## amorphous SiO2 slab bearing 4.1 OH per square nanometer of surface, band of the bend of OH bonded to Si (the higher in wavenumber of 2 such; one mode per cell) at the reacting site before the step O-H* + SiMe3Cl → O-SiMe3* + HCl, 1.5 nm² per periodic cell
r2SCAN+rVV10 results
remark: such values missed their lab check in r2SCAN+rVV10; one small patch, and a learned potential made the glass
harm. freq.: 1084 cm^-1